PET-OMat-S (machine-learned potential) gives Ti4PtZn (space group P4/mmm) a polycrystalline shear modulus in the Voigt-Reuss-Hill approximation of 56.07 GPa, a Hill Young's modulus EH of 146.4 GPa, an elastic stiffness constant C11 of 175.1 GPa, an elastic stiffness constant C12 of 108.9 GPa, an elastic stiffness constant C13 of 104.3 GPa and an elastic stiffness constant C33 of 150.7 GPa. DFT-PBEsol predicts that In2H2O2SeS (space group Pm) has a polycrystalline shear modulus in the Voigt-Reuss-Hill approximation of 14.70 GPa, a Hill Young's modulus EH of 39.84 GPa, a highest zone-center phonon frequency of the computed cell of 3300 cm⁻¹, a mixing energy relative to InHOSe and InHOS in the P21/m structure of 5.371 meV/atom, a Hill-averaged Poisson ratio of 0.356 and a longitudinal acoustic velocity (polycrystalline average) of 3.693 km s⁻¹. EAM (force field) gives Ta3WMo2 (space group P4/mmm) a polycrystalline shear modulus in the Voigt-Reuss-Hill approximation of 91.95 GPa, a Hill Young's modulus EH of 242.8 GPa, an elastic stiffness constant C11 of 324.6 GPa, an elastic stiffness constant C12 of 174.8 GPa, an elastic stiffness constant C13 of 175.4 GPa and an elastic stiffness constant C33 of 325.6 GPa. rVV10 predicts that orthorhombic Br₄ICl₃ (space group Imm2) has a polycrystalline shear modulus in the Voigt-Reuss-Hill approximation of 6.28 GPa, a Hill Young's modulus EH of 16.49 GPa, a highest zone-center phonon frequency of the computed cell of 252.0 cm⁻¹, a mixing energy relative to BrCl and BrI in the Cmcm structure of -16.16 meV/atom and a Hill-averaged Poisson ratio of 0.313. Stillinger-Weber (force field) gives rhombohedral ordered ZnSe₀.₇₅Te₀.₂₅ (space group R3m) a polycrystalline shear modulus in the Voigt-Reuss-Hill approximation of 31.90 GPa, a Hill Young's modulus EH of 83.91 GPa, an elastic stiffness constant C11 of 140.7 GPa, an elastic stiffness constant C12 of 63.38 GPa, an elastic stiffness constant C13 of 45.59 GPa and an elastic stiffness constant C33 of 104.3 GPa. DFT-PBEsol gives hexagonal BaSr₂BPO₃ (space group P6₃mc) a polycrystalline shear modulus in the Voigt-Reuss-Hill approximation of 34.65 GPa, a Hill Young's modulus EH of 85.68 GPa, a highest zone-center phonon frequency of the computed cell of 1233 cm⁻¹, a mixing energy relative to Sr₃BPO₃ and Ba₃BPO₃ in the P63/mmc structure of -3.372 meV/atom, a Hill-averaged Poisson ratio of 0.236 and a longitudinal acoustic velocity (polycrystalline average) of 4.839 km s⁻¹. PET-OMat-S (machine-learned potential) gives tetragonal LaAg₂HgSi (lanthanum silver mercury silicide) (space group I4mm) a polycrystalline shear modulus in the Voigt-Reuss-Hill approximation of 19.90 GPa, a Hill Young's modulus EH of 54.52 GPa, an elastic stiffness constant C11 of 94.26 GPa, an elastic stiffness constant C12 of 55.25 GPa, an elastic stiffness constant C13 of 63.78 GPa and an elastic stiffness constant C33 of 75.69 GPa. SevenNet-0 (machine-learned potential) gives Li4OI2 (space group I4/mmm) a polycrystalline shear modulus in the Voigt-Reuss-Hill approximation of 7.40 GPa, a Hill Young's modulus EH of 17.29 GPa, an elastic stiffness constant C11 of 48.32 GPa, an elastic stiffness constant C12 of 12.96 GPa, an elastic stiffness constant C13 of 3.35 GPa and an elastic stiffness constant C33 of 2.06 GPa. PET-MAD-S 1.6 (machine-learned potential) gives CdAl4As4S (space group R3m) a polycrystalline shear modulus in the Voigt-Reuss-Hill approximation of 35.20 GPa, a Hill Young's modulus EH of 89.71 GPa, an elastic stiffness constant C11 of 118.9 GPa, an elastic stiffness constant C12 of 41.32 GPa, an elastic stiffness constant C13 of 35.21 GPa and an elastic stiffness constant C33 of 134.9 GPa. PET-OMat-S+D3(BJ) (machine-learned potential) predicts that rhombohedral CaZnAsI (space group R-3m) has a polycrystalline shear modulus in the Voigt-Reuss-Hill approximation of 19.94 GPa, a Hill Young's modulus EH of 49.90 GPa, an elastic stiffness constant C11 of 81.15 GPa, an elastic stiffness constant C12 of 23.09 GPa, an elastic stiffness constant C13 of 13.07 GPa and an elastic stiffness constant C33 of 50.61 GPa. SevenNet-0 (machine-learned potential) predicts that Cu3PSe4 (space group I-42m) has a polycrystalline shear modulus in the Voigt-Reuss-Hill approximation of 15.09 GPa, a Hill Young's modulus EH of 41.95 GPa, an elastic stiffness constant C11 of 74.86 GPa, an elastic stiffness constant C12 of 57.07 GPa, an elastic stiffness constant C13 of 56.94 GPa and an elastic stiffness constant C33 of 80.01 GPa. SevenNet-0 (machine-learned potential) predicts that cubic BaRuIn₃ intermetallic (space group Pm-3m) has a polycrystalline shear modulus in the Voigt-Reuss-Hill approximation of 15.46 GPa, a Hill Young's modulus EH of 43.11 GPa, an elastic stiffness constant C11 of 121.0 GPa, an elastic stiffness constant C12 of 41.05 GPa, an elastic stiffness constant C44 of 7.15 GPa and a Hill-averaged Poisson ratio of 0.394. MACE-MPA-0 (machine-learned potential) gives tetragonal W₂Al intermetallic (space group I4/mmm) a polycrystalline shear modulus in the Voigt-Reuss-Hill approximation of 88.96 GPa, a Hill Young's modulus EH of 238.1 GPa, an elastic stiffness constant C11 of 368.2 GPa, an elastic stiffness constant C12 of 215.5 GPa, an elastic stiffness constant C13 of 176.3 GPa and an elastic stiffness constant C33 of 344.8 GPa. PET-OMAD-S (machine-learned potential) gives cubic Pd₃Pb intermetallic (space group Pm-3m) a polycrystalline shear modulus in the Voigt-Reuss-Hill approximation of 50.86 GPa, a Hill Young's modulus EH of 136.4 GPa, an elastic stiffness constant C11 of 196.6 GPa, an elastic stiffness constant C12 of 115.6 GPa, an elastic stiffness constant C44 of 59.22 GPa and a Hill-averaged Poisson ratio of 0.341. PET-OMat-S (machine-learned potential) predicts that MnAu5 (space group P-62m) has a polycrystalline shear modulus in the Voigt-Reuss-Hill approximation of 24.09 GPa, a Hill Young's modulus EH of 67.94 GPa, an elastic stiffness constant C11 of 158.9 GPa, an elastic stiffness constant C12 of 116.2 GPa, an elastic stiffness constant C13 of 103.9 GPa and an elastic stiffness constant C33 of 171.8 GPa. MACE-MPA-0 (machine-learned potential) predicts that Hf4PbGe (space group I422) has a polycrystalline shear modulus in the Voigt-Reuss-Hill approximation of 57.65 GPa, a Hill Young's modulus EH of 148.9 GPa, an elastic stiffness constant C11 of 189.5 GPa, an elastic stiffness constant C12 of 101.6 GPa, an elastic stiffness constant C13 of 73.67 GPa and an elastic stiffness constant C33 of 196.3 GPa. MACE-MPA-0 (machine-learned potential) gives orthorhombic MnCoRuSn intermetallic (space group Pmmm) a polycrystalline shear modulus in the Voigt-Reuss-Hill approximation of 85.45 GPa, a Hill Young's modulus EH of 222.9 GPa, a Hill-averaged Poisson ratio of 0.304, a longitudinal acoustic velocity (polycrystalline average) of 5.639 km s⁻¹, a polycrystalline transverse sound velocity of 2.992 km s⁻¹ and a θD from the mean sound velocity of 408.1 K. DFT-PBEsol predicts that rhombohedral Ca₂NBr (space group R-3m) has a polycrystalline shear modulus in the Voigt-Reuss-Hill approximation of 39.23 GPa, a Hill Young's modulus EH of 96.85 GPa, an elastic stiffness constant C11 of 126.8 GPa, an elastic stiffness constant C12 of 37.12 GPa, an elastic stiffness constant C13 of 28.55 GPa and an elastic stiffness constant C33 of 108.0 GPa. DFT-PBEsol gives InGaAlN3 (space group Cmc21) a polycrystalline shear modulus in the Voigt-Reuss-Hill approximation of 85.58 GPa, a Hill Young's modulus EH of 220.2 GPa, a Hill-averaged Poisson ratio of 0.286, an empirical Vickers hardness estimate of 12.92 GPa and a longitudinal acoustic velocity (polycrystalline average) of 7.077 km s⁻¹. PET-OMAD-S+D3(BJ) (machine-learned potential) gives CdMg4S2Te3 (space group Cm) a polycrystalline shear modulus in the Voigt-Reuss-Hill approximation of 13.42 GPa, a Hill Young's modulus EH of 36.66 GPa, a highest zone-center phonon frequency of the computed cell of 355.8 cm⁻¹, a Hill-averaged Poisson ratio of 0.366, a longitudinal acoustic velocity (polycrystalline average) of 4.023 km s⁻¹ and a polycrystalline transverse sound velocity of 1.848 km s⁻¹. PET-OMAD-S (machine-learned potential) gives Sr3Ga2As4 (space group C2/m) a polycrystalline shear modulus in the Voigt-Reuss-Hill approximation of 14.38 GPa, a Hill Young's modulus EH of 38.22 GPa, a Hill-averaged Poisson ratio of 0.329, a longitudinal acoustic velocity (polycrystalline average) of 3.339 km s⁻¹, a polycrystalline transverse sound velocity of 1.686 km s⁻¹ and a θD from the mean sound velocity of 190.9 K. PET-OMAD-S+D3(BJ) (machine-learned potential) predicts that In3P2As (space group C222) has a polycrystalline shear modulus in the Voigt-Reuss-Hill approximation of 29.18 GPa, a Hill Young's modulus EH of 76.22 GPa, a highest zone-center phonon frequency of the computed cell of 335.4 cm⁻¹, a Hill-averaged Poisson ratio of 0.306, an empirical Vickers hardness estimate of 4.406 GPa and a longitudinal acoustic velocity (polycrystalline average) of 4.475 km s⁻¹. SevenNet-l3i5 (machine-learned potential) predicts that Au2Pd2SnSb (space group I4mm) has a polycrystalline shear modulus in the Voigt-Reuss-Hill approximation of 18.38 GPa, a Hill Young's modulus EH of 51.83 GPa, an elastic stiffness constant C11 of 113.6 GPa, an elastic stiffness constant C12 of 75.28 GPa, an elastic stiffness constant C13 of 87.88 GPa and an elastic stiffness constant C33 of 151.0 GPa. PET-OMat-S (machine-learned potential) gives LiInSb (space group P-3m1) a polycrystalline shear modulus in the Voigt-Reuss-Hill approximation of 16.28 GPa, a Hill Young's modulus EH of 41.30 GPa, an elastic stiffness constant C11 of 54.67 GPa, an elastic stiffness constant C12 of 15.27 GPa, an elastic stiffness constant C13 of 17.96 GPa and an elastic stiffness constant C33 of 56.34 GPa.